Calculations on the gas-phase reaction RuO4 + Si(NH2)(OSiH3)3 → RuO3(OSi(OSiH3)3)(NH2) (second reactant: a molecular model of an amino group on oxide; surface modeled: silicon oxynitride) with ωB97X-D3(BJ) (remark: a species has a lower, rearranged form) yield a Si···N distance for the cleaved bond in the product of 3.92 Å, a Mayer bond order between the formerly bonded Si and N atoms in the product of 0.00, a distance between the newly bonded Ru and N atoms in the product of 1.91 Å, a BO_Mayer(Ru–N) of the new bond in the product of 1.16, a distance between the newly bonded Si and O atoms in the product of 1.63 Å and a BO_Mayer(Si–O) of the new bond in the product of 1.14. Calculations on the fourth transition state in the aqueous cleavage of the Si-N bond of Si(OH)3-NHSiH3 (a cluster model of silicon nitride) by F⁻ (3 further explicit waters, etchant at 1 mol/L, associative path; at this point: Si-N breaks) with B3LYP-D4/C-PCM yield an internuclear distance of the scissile Si–N bond to the leaving group of 2.336 Å and an imaginary-mode frequency νi (magnitude) of 167 cm⁻¹. With B3LYP-D4/C-PCM, we obtain for the second transition state in the aqueous cleavage of the Si-N bond of Si(SiH3)(NH2)2-NHSiH3 (a cluster model of silicon-rich nitride) by HF (3 further explicit waters, etchant at 1 mol/L, associative path; at this point: 2 H transfers) an internuclear distance of the scissile Si–N bond to the leaving group of 1.718 Å and an imaginary-mode frequency νi (magnitude) of 865 cm⁻¹. With B3LYP-D4/C-PCM, we obtain for the first intermediate in the aqueous cleavage of the Si-N bond of Si(NH2)3-N(CH3)SiH3 (a cluster model of SiCN) by F⁻ (3 further explicit waters, etchant at 1 mol/L, associative path; at this point: adduct) an internuclear distance of the scissile Si–N bond to the leaving group of 1.774 Å, a d(Si–F) of the new bond of 1.827 Å and a ∠(new ligand–central atom–leaving group) of 85 deg.